interstitial C at the coincidence interface of Al3Sc(111) with Ti-terminated TiN(111), one solute atom per 0.87 nm², matched at 1:4 surface cells, rotated by 0°, TiN strained by -3.4% and -3.4% / RPBE (remark: the same calculation in r2SCAN missed its lab check; an idealized interface, with no sites tried inside the TiN; the conductor would break within itself first) / Rice-Wang strengthening energy per solute atom (positive = strengthening, negative = embrittling), solute remaining on the TiN surface -0.33 eV
Ag segregated at the Σ5 (210)[001] symmetric tilt grain boundary in fcc Ir, 0.83 nm² per solute atom / RPBE (remark: only its sign in r2SCAN was checked against measurements; the fracture surfaces are metastable) / ΔW_sep per solute atom (Rice-Wang), solute at the most stable site of either fracture surface, negative for embrittlement -1.37 eV
W at the (20-21)[1-210] symmetric tilt grain boundary in hcp Ru, one solute atom per 0.72 nm² / RPBE (remark: only its sign in r2SCAN was checked against measurements) / ΔW_sep per solute atom (Rice-Wang), solute at the most stable site of either fracture surface, negative for embrittlement -0.19 eV
Nb at the Σ5 (001) twist grain boundary in bcc Mo, 0.99 nm² per solute atom / DFT-r2SCAN (remark: only its sign was checked against measurements) / Rice-Wang change in work of separation per solute atom, solute left in its as-cleaved position (negative if embrittling) 0.02 eV / change in work of separation per area, solute retained at the site exposed by cleavage 0.00 J m⁻²
O at the Σ3 (111)[1-10] symmetric tilt grain boundary in fcc Cu, one solute atom per 0.66 nm² / RPBE (remark: only its sign in r2SCAN was checked against measurements) / ΔW_sep per solute atom (Rice-Wang), solute at the most stable site of either fracture surface, negative for embrittlement -1.76 eV
Mn substituting for Ru at the coincidence interface of RuAl(110) with Ti-terminated TiN(111), one solute atom per 1.64 nm², matched at 13:21 surface cells, rotated by 11.3°, TiN strained by 1.7% and -1.2% / DFT-PBEsol (remark: the same calculation in r2SCAN missed its lab check; an idealized interface, with no sites tried inside the TiN; the conductor would break within itself first) / Rice-Wang strengthening energy per solute atom (positive = strengthening, negative = embrittling), solute remaining on the RuAl surface -0.41 eV
Ru→Al substitution (Ru in place of Al) at the Σ3 (112)[1-10] symmetric tilt GB in CsCl-structure NiAl, 0.80 nm² per solute atom / RPBE (remark: not checked against measurements; a lower, rearranged form isn't counted) / ΔW_sep per solute atom (Rice-Wang), solute at the most stable site of either fracture surface, negative for embrittlement 0.10 eV
S on the Si site at the coincidence interface between tetragonal WSi2(110) and Ti-terminated TiN(111), Γ = 1/0.71 atoms/nm², 4:9 interface supercell, twisted by 0.2°, TiN lattice strained 1.2% and 0.4% / DFT-PBEsol (remark: the same calculation in r2SCAN missed its lab check; an idealized interface, with no sites tried inside the TiN; the conductor would break within itself first) / Rice-Wang strengthening energy per solute atom (positive = strengthening, negative = embrittling), solute remaining on the WSi2 surface -0.89 eV
magnesium at the coincidence-lattice interface of molybdenum (110) with the (0001) face of β-phase Si3N4, Γ = 1/1.05 atoms/nm², 15:2 interface supercell, twisted by 19.5°, Si3N4 lattice strained 3.6% and 1.5% / DFT-PBEsol (remark: the same calculation in r2SCAN missed its lab check; an idealized interface, with no sites tried inside the Si3N4; the fracture surfaces are metastable) / Rice-Wang change in work of separation per solute atom, solute on the Mo fracture surface (negative if embrittling) 0.03 eV
substitutional S on Al sites at the Al3Sc(111)/TaN(0001) interface (WC-type TaN, N-terminated), Γ = 1/0.87 atoms/nm², 1:4 interface supercell, twisted by 0°, TaN lattice strained -1.6% and -1.6% / RPBE (remark: the same calculation in r2SCAN missed its lab check; an idealized interface, with no sites tried inside the TaN; the fracture surfaces are metastable; the conductor would break within itself first) / Rice-Wang strengthening energy per solute atom (positive = strengthening, negative = embrittling), solute remaining on the TaN surface -0.05 eV
substitutional Cl on Si sites at the (101) twin boundary of MnP-type NiSi, 1.01 nm² per solute atom / DFT-r2SCAN (remark: not checked against measurements; the fracture surfaces are metastable) / ΔW_sep per solute atom (Rice-Wang), solute at the most stable site of either fracture surface, negative for embrittlement -3.36 eV / Δ(2γ_int), solute at its most stable site on either fracture surface -0.53 J m⁻² / surface segregation energy from a substitutional site in bulk NiSi, solute at its most stable site on either fracture surface (negative if bound) -3.99 eV
Al substituting for Si at the coincidence interface of C54 TiSi2(001) with Ru(0001), one solute atom per 0.79 nm², matched at 1:3 surface cells, rotated by 29.9°, Ru strained by 2% and 1.4%, with a the shortest axis and c the longest / RPBE (remark: the same calculation in r2SCAN missed its lab check; an idealized interface, with no sites tried inside the Ru; the conductor would break within itself first) / Rice-Wang change in work of separation per solute atom, solute on the Ru fracture surface (negative if embrittling) -0.13 eV
P substituting for Sc at the Σ5 (310)[001] symmetric tilt grain boundary in L12 Al3Sc, one solute atom per 1.06 nm² / RPBE (remark: not checked against measurements) / Rice-Wang change in work of separation per solute atom, solute left in its as-cleaved position (negative if embrittling) -0.31 eV
Mo segregated at the Σ5 (210)[001] symmetric tilt grain boundary in fcc Rh, 0.81 nm² per solute atom / DFT-r2SCAN (remark: only its sign was checked against measurements; the host has moments that may be an artifact) / ΔW_sep per solute atom (Rice-Wang), solute at the most stable site of either fracture surface, negative for embrittlement -0.15 eV / Δ(2γ_int), solute at its most stable site on either fracture surface -0.03 J m⁻²
Co at the Ir/TiN coincidence phase boundary with (111) planes facing each other and Ti-terminated TiN, Γ = 1/1.02 atoms/nm², 16:13 interface supercell, twisted by 13.9°, TiN lattice strained 0.8% and 0.8% / RPBE (remark: the same calculation in r2SCAN missed its lab check; an idealized interface, with no sites tried inside the TiN; the conductor would break within itself first) / Rice-Wang change in work of separation per solute atom, solute on the Ir fracture surface (negative if embrittling) -0.09 eV
interstitial H at the coincidence interface of B20 CoSi(001) with TiN(001), Γ = 1/0.77 atoms/nm², 4:9 interface supercell, twisted by 0°, TiN lattice strained -2.4% and -2.4% / DFT-r2SCAN (remark: this method missed its lab check; an idealized interface, with no sites tried inside the TiN; the host has moments that may be an artifact; the interface was relaxed in a higher electronic state) / Rice-Wang strengthening energy per solute atom (positive = strengthening, negative = embrittling), solute remaining on the TiN surface -0.04 eV / shift in the work of separation per unit interface area due to segregation, for cleavage leaving the solute on TiN -0.01 J m⁻²